DFT results

1. antipolar orthorhombic (Pbca) Hf0.5Zr0.5O2 doped with 6.25 cat.% Gd, charge-compensated by oxygen vacancies on 1.56% of the O sites, 0% biaxial strain relative to the polar phase's (111) plane, lowest-energy orientation for this phase, one Hf15Zr15Gd2O63 SQS cell: r2SCAN+rVV10 effective CN of Gd 6.4, d_mean(Gd), bond length 2.292 Å, effective CN of Hf 6.8, d_mean(Hf), bond length 2.134 Å, effective CN of Zr 6.7, d_mean(Zr), bond length 2.146 Å
2. t-HfO2:Gd (P42/nmc) with 6.25% Gd on the cation sublattice and 1.56% charge-compensating V_O on the O sublattice, +3% biaxial strain relative to the polar phase's (001) plane, lowest-energy orientation for this phase, one Hf30Gd2O63 SQS cell: r2SCAN+rVV10 (remark: the tetragonal cell is distorted, and is tetragonal only on average) effective CN of Gd 7.5, d_mean(Gd), bond length 2.368 Å, effective CN of Hf 6.1, d_mean(Hf), bond length 2.114 Å, effective CN of O 3.1, d_mean(O), bond length 2.124 Å